Simulation summary

Ta₂Te₈ICl (space group P1) / HSE06+D3(BJ) (remark: doubtful: it includes the strain energy of another functional's geometry) / excess enthalpy over a mechanical mixture of P1̄ TaTe₄I and P1̄ TaTe₄Cl 7.229 meV per atom